Calculated properties

Calculations on a Si atom (bonded to 3 O at 1.63 to 1.64 Å and 1 Si at 2.46 Å; 1.4 Å from the defect's centre; 3.8 Å into the amorphous SiO2 from the interface) at an O vacancy (charge 0; 4.0 Å into the amorphous SiO2 from the interface) in a stack of SiO$_{2}$/4H-SiC(11$\bar{2}$0) interface with HSE (remark: one small model of the interface) yield a ground-state Si partial charge from intrinsic atomic orbitals of 1.40 e.

Calculations on a Si atom (bonded to 3 Si at 2.27 to 2.32 Å; 0.0 Å from the defect's centre; 2.2 Å into the Si from the interface) at a Si dangling bond (backed by three Si, a centre of the Pb family) (charge 0; spin moment 1 μB; 2.2 Å into the Si from the interface) in a stack of SiO2 on Si(110) (model 2) with HSE (remark: one small model of the interface) yield a ground-state Si partial charge from intrinsic atomic orbitals of -0.01 e.